formula  system  method  remark  ground-state partial charge on O from Bader analysis [e]  Bader atomic charge q(O) in the core-hole final state, hole charge counted [e]
α-cristobalite SiO2(101) with 4.9 single silanols per nm²  surface O atom (bonded to Si, and to Hf of the adsorbate; 0.3 Å below the adsorbate-free surface's top heavy atom) beside the adsorbed product of the step O-Hf(C5H5)(NMe2)2* + H2O2 → O-Hf(C5H5)(NMe2)(OOH)* + HNMe2 (earlier: HfCp(NMe2)3 binds at O-H and loses NMe2 as HNMe2), coverage 0.61 per nm²  r2SCAN on r2SCAN+rVV10 geometries  the product may have lower forms  -1.49  -0.85